First-principles data

an interstitial O2 molecule in amorphous In-Ga-Zn oxide (In:Ga:Zn = 5:1:3), at a site beside a void where it rests at charge 0 as a triplet O2 molecule, with O bonded to no metal, and O bonded to In at 2.59 Å, Fermi level at the conduction band minimum, against O2 gas by HSE06 (remark: a learned potential made the glass; not checked against measurements, and a related check on crystals missed; without dispersion; one site in one model) → formation energy (charge 0) 0.68 eV, formation energy (charge -1) 0.27 eV, formation energy (charge -2) 0.44 eV
amorphous InGaZnO4 of low density (5.53 g/cm³), Ga atom (bonded to 4 O; 2.85 Å from the defect) at an O vacancy holding two H (charge +2; as one H on metal and a hydroxyl; the missing O was bonded to 2 In and 2 Zn; nearest metals In at 1.9 Å, In at 2.1 Å, Zn at 2.4 Å, Zn at 3.1 Å and Ga at 3.6 Å) by r2SCAN (remark: not checked against measurements; a learned potential made the glass; without the cell's charged background, about 0.2 eV higher per unit of positive charge; with the core hole its sign may differ) → initial-state Ga 1s binding-energy shift (relative to its element's mean in the defect-free film) -0.43 eV, initial-state Ga 1s binding-energy shift (relative to the same atom without the defect) 0.11 eV
CoSi [P2<sub>1</sub>3], O bound to the Si vacancy, O next to 1 Si and 3 Co by r2SCAN → vibrational energy ħω of O in the fixed host (lowest of three modes) 50 meV, vibrational energy ħω of O in the fixed host (middle of three modes) 64 meV, vibrational energy ħω of O in the fixed host (highest of three modes) 67 meV
gaseous TaF4(NHtBu) by PBE0-D3(BJ) → shortest Ta-F distance (centre to ligand) 1.865 Å, longest Ta-F distance (centre to ligand) 1.880 Å, Ta-N distance (centre to ligand) 1.932 Å, intrinsic atomic orbital charge on the central Ta 2.10 e, Bader charge on the central Ta 3.12 e
an isolated pair of neutral Zr and Pb atoms, lowest electronic state found, relative to the separate atoms by scalar-relativistic CCSD(T) (remark: not checked against measurements) → interaction energy (0.5 Å apart) 3800.1 eV, interaction energy (0.6 Å apart) 2097.8 eV, interaction energy (0.7 Å apart) 1235.0 eV, interaction energy (0.8 Å apart) 743.3 eV, interaction energy (0.9 Å apart) 457.3 eV, interaction energy (1 Å apart) 290.5 eV
α-quartz SiO2 [P3221], vacancy of O next to a vacancy of Si, net spin 0 μB at charge 0 and 1 μB at charge -1, in a metastable form at charge -1 by DD-r2SCAN (remark: a lower electronic state was found; such values missed their lab check) → vertical emission energy if radiative (electron capture at charge 0) 0.26 eV, vertical photoionization energy (electron release from charge -1) 9.78 eV, vertical emission energy if radiative (hole capture at charge -1) 0.80 eV, vertical photoionization energy (hole release from charge 0) 10.33 eV
substitutional point defect Ti_N in an unsupported h-BN monolayer by rev-vdW-DF2 (remark: the same atoms are lower as another defect; the conduction band edge is a weakly bound state; such values missed their lab check) → transition level below conduction band (+2/+1) 5.89 eV, transition level below conduction band (+1/0) 3.51 eV, transition level below conduction band (0/-1) 0.98 eV
gaseous TiF2(OH), name: difluoro(hydroxo)titanium by CCSD(T)//ωB97X-D3(BJ) (remark: not checked against measurements; a large triples correction) → vertical ionization energy 8.96 eV
MoO2Cl2 adsorbed on Mo/Si-terminated tetragonal MoSi2(110) by rev-vdW-DF2 (remark: this method missed its lab check on binding energies) → harmonic free energy of adsorption at 10 Pa (200 °C) -2.24 eV, harmonic free energy of adsorption at 10 Pa (300 °C) -1.95 eV, harmonic free energy of adsorption at 10 Pa (400 °C) -1.66 eV
gaseous AlHCl2, name: dichlorohydridoaluminium by ωB97M-V//ωB97X-D3(BJ) → change in the cation's energy on relaxing from the neutral's geometry -0.62 eV
reaction Ti(NH3)CpCl3* → TiCpCl3* + NH3* on N/Ti-terminated TiN(100) by rev-vdW-DF2 (remark: this method puts whole depositions too far uphill) → reaction energy (each species adsorbed separately) 0.06 eV
one He atom on free-standing graphene with a divacancy whose 4 rim atoms are replaced by N, at the transition state for passing through by r2SCAN+rVV10 → distance from the sheet's mid-plane 0.00 Å, lateral distance from the defect's centre 0.00 Å, Bader charge of He -0.03 e, shortest distance from the guest He to the sheet's N 2.02 Å, widening of the opening (mean in-plane move of the nearest atoms away from the guest) 0.05 Å, largest displacement of an atom of the sheet 0.29 Å
gas-phase dissociative electron attachment e⁻ + InCpMe2 → InCpMe + CH3⁻ by PBE0-D3(BJ)//ωB97X-D3(BJ) (remark: not checked against measurements) → thermochemical threshold energy at 0 K 2.50 eV
4H-SiC, Ru<sub>C</sub> center, 4H polytype, quasi-cubic (k) C site, neutral by HSE06 (remark: from a small supercell, whose images affect the defect strongly; rough, as it relaxed to another structure than r2SCAN's; that move may be an artifact of one k-point) → on-site force constant of Ru (softest direction) 23.7 eV/Å², on-site force constant of Ru (intermediate direction) 23.7 eV/Å², on-site force constant of Ru (stiffest direction) 31.1 eV/Å²
D022 Al3Nb(112) / 7.3 O atoms per nm² / D022 Al3Nb(112) junction, listed from the bottom up, close-packed rows parallel, the two leads aligned by RPBE (remark: the same calculation in r2SCAN missed its lab check; an idealized interface) → work of separation (at the weakest cut) 1.34 J/m²
monoclinic Ga<sub>2</sub>O<sub>3</sub> (β phase, C2/m) with a substitutional Ta density of 6.3×10²⁰/cm³ (1.67% of the Ga lattice sites), periodic array of neutral dopants, site beside 6 O, at the undoped r2SCAN lattice, no spin-orbit coupling by LAK on r2SCAN geometries (remark: not checked against measurements) → Fermi level above the conduction band edge (undoped host with as many electrons in jellium) 0.820 eV